Simulation summary

| formula | system | functional | bond order (Wiberg) of the Ga–N linkage to the departing fragment | q_IAO(central Ga) [e] | IAO charge on the leaving N [e] |
|---|---|---|---|---|---|
| first intermediate of oxidative wet etching of GaN by Br2, modelled as aqueous oxidation of the Ga-N bond of the cluster GaCl2(H2O)-NH2 | 3 further explicit waters, etchant at 1 mol/L, multistep oxidation; at this point: with the bond whole and no new group other than water on the metal | ωB97M-V/SMD//B3LYP-D4 | 0.55 | 1.06 | -0.80 |
| second intermediate in the aqueous oxidation of the Ga-N bond of GaCl2(H2O)-NH2 (a cluster model of GaN) by Br2 | 3 further explicit waters, etchant at 1 mol/L, multistep oxidation; at this point: with the bond whole and no new group other than water on the metal after the oxidant has split | ωB97M-V/SMD//B3LYP-D4 | 0.37 | 1.02 | -0.66 |